Simulation summary

adlayer of CH3 on Al/Cu-terminated θ-CuAl2(101), A = 1.41 nm²; rev-vdW-DF2 (remark: the surface itself rearranges; at best metastable in rev-vdW-DF2; may be far too high, as forms that rebuild the surface were set aside); work function at a coverage of 10.7 per nm² 4.43 eV
platinum dialuminide (PtAl2) (Fm-3m), free-standing [100] NW (diameter 1.15 nm), modeled as a periodic Al24Pt12 cell of 36 atoms; RPBE on rescaled r2SCAN geometries (remark: this method missed its lab check on elements' work functions; partly reconstructed from the ideal cut); work function Φ 4.09 eV
NH2 on Rh(100), A = 1.16 nm²; rev-vdW-DF2; work function at a coverage of 0.9 per nm² 4.99 eV; average Bader charge per adsorbate at a coverage of 0.9 nm⁻² -0.23 e; work function at a coverage of 3.4 per nm² 3.97 eV; average Bader charge per adsorbate at a coverage of 3.4 nm⁻² -0.26 e; work function at a coverage of 5.2 per nm² 3.48 eV; average Bader charge per adsorbate at a coverage of 5.2 nm⁻² -0.28 e
initially bare ZrN(100), after adsorbing 28.6 O per nm², 0.84 nm² cell; rev-vdW-DF2//r2SCAN+rVV10 (remark: a rebuilt layer, which a real surface needn't reach; the slab may be too thin); Φ 5.12 eV; shift in work function (ΔΦ) caused by the surface modification 2.40 eV
moly disilicide (MoSi2) (I4/mmm), unsupported 1.19-nm-thick nanosheet with (101) faces, made, 12-atomic-layer slab, Si-terminated on both sides, unrelaxed spacing of 0.99 Å to the subsurface Mo layer, ordered H adlayer of 7.4 atoms/nm² on the top surface; RPBE on rescaled r2SCAN geometries (remark: this method missed its lab check on elements' work functions); mean work function φ (upper and lower surfaces) 4.57 eV
initially bare Pd(111), after adsorbing 7.6 O per nm², 0.79 nm² cell; RPBE//r2SCAN+rVV10 (remark: a rebuilt layer, which a real surface needn't reach; its electronic state is in doubt; r2SCAN+rVV10 missed its lab check on level shifts; r2SCAN+rVV10's magnetism here may be an artefact); Φ 5.75 eV; shift in work function (ΔΦ) caused by the surface modification 0.72 eV
Pd2Al3 (P-3m1), free-standing [0001] NW (diameter 0.82 nm), modeled as a periodic Al10Pd7 cell of 17 atoms; RPBE on rescaled r2SCAN geometries (remark: this method missed its lab check on elements' work functions); work function Φ 4.29 eV
titanium disilicide (TiSi2) (Cmcm), free-standing [100] NW (diameter 1.36 nm), modeled as a periodic Ti12Si24 cell of 36 atoms; PBEsol on rescaled r2SCAN geometries (remark: this method missed its lab check on elements' work functions); work function Φ 4.65 eV
Cu3Al (Pmmn), free-standing 0.49 nm diameter [001] nanowire, with the a axis shorter than b, 7 atoms per repeat, as Al2Cu5; RPBE on rescaled r2SCAN geometries (remark: this method missed its lab check on elements' work functions; partly reconstructed from the ideal cut; run without spin, though it may be magnetic); work function Φ 4.06 eV
an adlayer of atomic F on Al-terminated NiAl(100), 1.0 nm² cell; rev-vdW-DF2; work function at a coverage of 16.1 per nm² 5.66 eV; average Bader charge per adsorbate at a coverage of 16.1 nm⁻² -0.91 e
acac adlayer on the Al-terminated (10-11) surface of Ni2Al3, 1.21 nm² cell, acac: acetylacetonate; rev-vdW-DF2; work function at a coverage of 3.3 per nm² 2.73 eV; average Bader charge per adsorbate at a coverage of 3.3 nm⁻² -2.18 e